Calculated properties

* Cl₄GaINa₄ (C2/m): r2SCAN+rVV10 enthalpy of mixing ΔH_mix from the C2/m end members Na₄GaI₅ and Na₄GaCl₅ 27.86 meV/atom